Zr$_2$Ni$_2$AlSb (space group I-42d)
functional: HSE06+SOC
undoped Seebeck coefficient at 600 K: -378 μV K⁻¹
undoped Seebeck coefficient at 900 K: -299 μV K⁻¹

YSiTe$_3$ (space group P-31m)
functional: HSE06+SOC
thermopower S (undoped, a direction, 600 K): -310 μV K⁻¹
thermopower S (undoped, a direction, 900 K): -267 μV K⁻¹
Seebeck coefficient S$_c$ of the undoped material at 600 K: 821 μV K⁻¹
Seebeck coefficient S$_c$ of the undoped material at 900 K: 689 μV K⁻¹

romarchite (SnO)
functional: r2SCAN+SOC
remark: The undoped crystal's own electrons and holes change the coefficient by 10 μV/K or more up to 10²⁰ per cm³ at 300 K, up to 10²⁰ at 600 K and up to 10²⁰ at 900 K, and the second set's often at heavier doping and lower temperature too. Those values, of which some even have their sign reversed, hang on the gap, and on giving electrons and holes the same relaxation time. r2SCAN usually makes a gap too narrow. HSE06 gives these bands a gap of 0.27 eV
thermopower S (undoped, a direction, 300 K): -148 μV K⁻¹
thermopower S (undoped, a direction, 600 K): -121 μV K⁻¹
thermopower S (undoped, a direction, 900 K): -109 μV K⁻¹
Seebeck coefficient S$_c$ of the undoped material at 300 K: -6 μV K⁻¹
Seebeck coefficient S$_c$ of the undoped material at 600 K: -6 μV K⁻¹
Seebeck coefficient S$_c$ of the undoped material at 900 K: -7 μV K⁻¹

Y$_2$CrN$_4$ (space group P2$_1$/m)
functional: r2SCAN+SOC
undoped Seebeck coefficient at 900 K: -26 μV K⁻¹

AuPS$_4$ (space group P-1)
functional: r2SCAN+SOC
remark: The undoped crystal's own electrons and holes change the coefficient by 10 μV/K or more up to 10¹⁸ per cm³ at 900 K, and the second set's often at heavier doping and lower temperature too. Those values hang on the gap, and on giving electrons and holes the same relaxation time. r2SCAN usually makes a gap too narrow. HSE06 gives these bands a gap of 1.90 eV
undoped Seebeck coefficient at 600 K: -170 μV K⁻¹
undoped Seebeck coefficient at 900 K: -55 μV K⁻¹

CdZnO2 (space group Pna21)
functional: r2SCAN+SOC
remark: The undoped crystal's own electrons and holes change the coefficient by 10 μV/K or more up to 10¹⁹ per cm³ at 600 K and up to 10²⁰ at 900 K, and the second set's often at heavier doping and lower temperature too. Those values, of which some even have their sign reversed, hang on the gap, and on giving electrons and holes the same relaxation time. r2SCAN usually makes a gap too narrow. HSE06 gives these bands a gap of 1.59 eV
Seebeck coefficient S$_c$ of the undoped material at 300 K: -711 μV K⁻¹
Seebeck coefficient S$_c$ of the undoped material at 600 K: -343 μV K⁻¹
Seebeck coefficient S$_c$ of the undoped material at 900 K: -228 μV K⁻¹

MgHg2Se2S (space group Cmc21)
functional: r2SCAN+SOC
remark: The undoped crystal's own electrons and holes change the coefficient by 10 μV/K or more up to 10¹⁸ per cm³ at 900 K, and the second set's often at heavier doping and lower temperature too. Those values hang on the gap, and on giving electrons and holes the same relaxation time. r2SCAN usually makes a gap too narrow. HSE06 gives these bands a gap of 1.21 eV
thermopower S (undoped, a direction, 600 K): -505 μV K⁻¹
thermopower S (undoped, a direction, 900 K): -356 μV K⁻¹
intrinsic S$_{bb}$(600 K): -522 μV K⁻¹
intrinsic S$_{bb}$(900 K): -348 μV K⁻¹
Seebeck coefficient S$_c$ of the undoped material at 600 K: -557 μV K⁻¹
Seebeck coefficient S$_c$ of the undoped material at 900 K: -364 μV K⁻¹

WC-type MoC
functional: r2SCAN+SOC
remark: The undoped crystal's own electrons and holes change the coefficient by 10 μV/K or more up to 10²¹ per cm³ at 300 K, up to 10²¹ at 600 K and up to 10²¹ at 900 K, and the second set's often at heavier doping and lower temperature too. Those values hang on the overlap, and on giving electrons and holes the same relaxation time. r2SCAN can close a real gap. HSE06 gives these bands no gap
undoped Seebeck coefficient at 300 K: 6 μV K⁻¹
undoped Seebeck coefficient at 600 K: 11 μV K⁻¹
undoped Seebeck coefficient at 900 K: 17 μV K⁻¹